Crystal, System, Theory, Remark, Result
"1T-PtSe2 (monolayer, free-standing), defect: Na adatom", -, r2SCAN+rVV10, depends on the cell's size; not checked against measurements, binding energy of the free neutral atom to the sheet (positive if bound) 1.80 eV
the product complex of the gas-phase ligand exchange GaF3 + Al(C2H5)3 → Ga(C2H5)F2 + Al(C2H5)2F, singlet, ωB97X-D3(BJ), -, entropy at 298 K and 1 bar relative to the separated reactants -169.9 J/(mol K); F-Al distance (additional bond between the two reactants) 1.84 Å; F-Al Mayer bond order (additional bond between the two reactants) 0.58; total Hirshfeld charge on the first reactant's atoms -0.10 e